Computed values

[rVV10] ZrSn2S3Se3 in P3m1: lowest zone-centre optic mode frequency (negative when imaginary) = 21.61 1/cm
[SevenNet-0 (machine-learned potential)] WNi2 in Immm, (001) biaxial strain, ε_∥ = +2%, ε_⊥ = 0: lowest zone-centre optic mode frequency (negative when imaginary) = 127.5 1/cm
[GGA-PBEsol] CsRb3K2As2 in P3m1: lowest zone-centre optic mode frequency (negative when imaginary) = 37.92 1/cm
[GGA-PBEsol] Hf2ZnN in P6_3/mmc, pressure: 3 GPa: lowest zone-centre optic mode frequency (negative when imaginary) = 49.14 1/cm